Calculated properties

Task: estimate the HSE06+D3 result for an atomically thin sheet of zirconium titanium tin selenide Zr2TiSn2Se10 (space group C2/m, monoclinic) (1 layer).
Answer: valence band maximum below the vacuum level 6.21 eV

Q: What does GGA-PBEsol give for the (10-10) surface of Zr6VGa2 (space group P-62m) (6.5 Å film)?
A: The surface energy per unit area is 1.88 J/m2.

Task: estimate the GGA-PBEsol result for the (110) surface of MnPt2Al (space group P4/mmm) (16.1 Å film) (remark: not the ground state).
Answer: near-Fermi-level density of states (DOS, window half-width ≈ 0.2 eV) 0.415 states/eV per atom, spin polarisation in the vicinity of the Fermi level -14.91 % and maximum site-projected spin moment 4.198 μ_B

Task: estimate the rVV10 result for an atomically thin sheet of stannous iodide (SnI2) (space group C2/m, monoclinic) (2 layers).
Answer: cleaving energy 0.22 J/m2

Task: estimate the MACE-MPA-0 (machine-learned potential) result for the Mg-Ni-Cu compound Mg2NiCu (space group Fm-3m, cubic) (remark: without LO-TO splitting).
Answer: top zone-centre optical mode 272 cm-1

Task: estimate the r²SCAN result for a neutral vacant molybdenum site (VMo) in Ta-Mo compound Ta2Mo (space group P-3m1, trigonal) (36-atom cell).
Answer: average outward displacement of the defect's nearest neighbors -0.047 Å and largest displacement magnitude among host-lattice atoms 0.069 Å

Task: estimate the WC result for the (110) surface plane of W-Cr compound WCr8 (space group I4/mmm, tetragonal) (6.1 Å film).
Answer: calculated band gap 0.00 eV

Task: estimate the HSE06 result for Cs2HgSnTe4 (space group I-42m).
Answer: electron effective mass 0.36 mₑ

Task: estimate the HISS result for the (100) surface plane of calcium zinc arsenide CaZnAs (space group C2/m, monoclinic) (9.8 Å film).
Answer: work function φ 3.27 eV

Q: What does GGA-PBEsol give for the (11-20) surface plane of Co-Au-In compound CoAuIn3 (space group P3m1, trigonal) (9.0 Å film)?
A: The near-Fermi-level density of states (DOS, window half-width ≈ 0.2 eV) is 0.544 states/eV per atom.

Q: What does GGA-PBEsol give for a (001)-oriented slab of hafnium tantalum silicide HfTaSi (about 7 Å thick (on the ordered crystal's own axes))?
A: The work function φ is 3.38 eV.

Q: What does HSE06 give for the (110) surface plane of strontium tungsten oxide (SrWO4) (space group Cmc21, orthorhombic) (3.7 Å film)?
A: The calculated band gap is 6.25 eV.